tetragonal HfNiSi2 (hafnium nickel silicide) (space group P4/nmm, no. 129), Au dopant on a Ni site (Au_Ni), 1/8 substitution by PBEsol -> substitution energy 1.50 eV
Ti3Pd5 (space group P4/mmm), In substituting for Ti (next to 10 Pd and 4 Ti), 1 in 12 by r²SCAN -> substitution energy 0.69 eV
Cs2AgVS4 (space group Fddd), Ti substituting for V, 1 in 4 by PBEsol -> substitution energy -0.21 eV
tetragonal HfAsP (space group P4/nmm, no. 129), vanadium dopant on a Hf site, 1/8 substitution by r2SCAN+SOC (remark: doubtful: it includes the strain energy of another functional's geometry) -> substitution energy 1.87 eV
tetragonal CuInTe2 (copper indium telluride) (space group I-42d, no. 122), Pb dopant on an In site (Pb_In), 1/8 substitution by PBEsol -> substitution energy 0.73 eV
monoclinic TaPd3 intermetallic (space group P2_1/m, no. 11), Ni dopant on a Pd site (Ni_Pd) (site 4 of 4), 1/24 substitution by HSE06 (remark: doubtful: it includes the strain energy of another functional's geometry) -> substitution energy 0.65 eV
orthorhombic Pd2Al intermetallic (space group Pnma, no. 62), Ga dopant on a Pd site (Ga_Pd) (site 2 of 2), 1/16 substitution by PBEsol -> substitution energy 0.44 eV
hexagonal MoCo6Al intermetallic (space group P-6m2, no. 187), Ni dopant on a Co site (Ni_Co) (site 2 of 2), 1/18 substitution by PET-OMat-S (machine-learned potential) -> substitution energy -0.17 eV
hexagonal Sc5Si3 (scandium silicide) (space group P6_3/mcm, no. 193), Lu dopant on a Sc site (Lu_Sc) (15-fold site), 1/30 substitution by PBEsol -> substitution energy 0.11 eV
tetragonal KGaPo2 (space group I4/mcm, no. 140), Pb dopant on a Ga site (Pb_Ga), 1/8 substitution by HSE06 -> substitution energy 0.67 eV
tetragonal AlP (aluminum phosphide) (space group P4_2/mnm, no. 136), S dopant on a P site (S_P), 1/32 substitution by PET-OMAD-S (machine-learned potential) -> substitution energy -0.90 eV
monoclinic Pt3Ni5 intermetallic (space group C2/m, no. 12), Fe dopant on a Ni site (Fe_Ni) (next to 9 Ni and 3 Pt), 1/15 substitution by r²SCAN -> substitution energy -0.49 eV
HfSeTe (space group Cm), I substituting for Te (site 4 of 5), 1 in 10 by rev-vdW-DF2 (remark: doubtful: it includes the strain energy of another functional's geometry) -> substitution energy -0.53 eV
monoclinic In3Al3P5Sb (space group Pm, no. 6), Sn dopant on an Al site (Sn_Al) (site 3 of 3), 1/6 substitution by r²SCAN -> substitution energy 2.06 eV
rhombohedral Zr2V3Al intermetallic (space group R-3m, no. 166), Sn dopant on an Al site (Sn_Al), 1/4 substitution by GAM -> substitution energy -0.11 eV
monoclinic Sc2Se3 (scandium selenide) (space group C2/c, no. 15), Y dopant on a Sc site (Y_Sc) (site 1 of 2), 1/12 substitution by PBEsol -> substitution energy -0.34 eV